DFT results

Crystal  Symmetry  Case  Method  Remark  Result
Li2BaP2  Fmmm  -  r2SCANh  doubtful  calculated VBM–CBM gap 0.96 eV
Fr4ZnP2  R-3m  Si atom occupying a P lattice site (SiP), 1 in 8  r²SCAN  -  total spin moment ms of the cell 1 μ_B; largest local magnetic moment (spin contribution) 0.236 μ_B
LaMo11Ir4  P1  middle pair  MS1  doubtful: the cells may differ in a second way, such as a distortion that only some of them made, so their differences needn't come from the stated change  DOS near EF (about ±0.4 eV) 0.957 states/eV per atom
(11-20)-oriented SrCu surface  R-3m  4.3 Å film  GGA-PBEsol  doubtful  DOS near EF (about ±0.2 eV) 0.474 states/eV per atom
CaMoSiO5  C2/c  neutral O vacancy (VO) (site 3 of 3), 32-atom cell  DFT-LDA  doubtful: the moment doesn't fit the electron count, so bands are partly filled on this k-mesh  total spin moment ms of the cell 5.49 μ_B; largest local magnetic moment (spin contribution) 1.074 μ_B
Al4SnSiSe2  I-4  -  HSE  -  density 3.421 g/cm^3; mean nearest-neighbor separation 2.484 Å; cell length a 5.827 Å; cell length c 11.80 Å; average nearest-neighbor distance around Si (CN = 4) 2.433 Å; average nearest-neighbor distance around Sn (CN = 4) 2.597 Å
Ba2InPbP  -  (010) film, about 10 Å thick (on the ordered crystal's own axes), with Al for the outermost In  HSE  -  CBM depth below vacuum 2.75 eV
YScInN3  P4/nmm  neutral N vacancy (next to 1 In and 5 Y), 48-atom cell, from the pure elements  r²SCAN  doubtful  E_form 3.31 eV
Zr2Fe3Ge  P63/mmc  -  mBEEF  -  DOS near EF (about ±0.4 eV) 0.508 states/eV per atom; spin polarization near EF -10.06 %; largest local magnetic moment (spin contribution) 2.211 μ_B
BiTaO4  P-1  Nb atom occupying a Ta lattice site (NbTa) (site 1 of 2), 1 in 4  HSE  -  cell length a 5.570 Å; cell parameter along the b axis 7.689 Å; cell length c 7.861 Å; average distance from the dopant site to its 6 nearest neighbors 1.990 Å; volume change per atom 0.171 %
HfSiC2  Pmc21  -  revTPSS  -  calculated largest eigenvalue gap in the neighborhood of the Fermi level 0.228 eV; calculated highest occupied to lowest unoccupied eigenvalue gap 0.228 eV
MgZnCdS2Se  Cc  -  DFT-LDA  doubtful: it includes the strain energy of another functional's geometry  E_form -0.94 eV atom⁻¹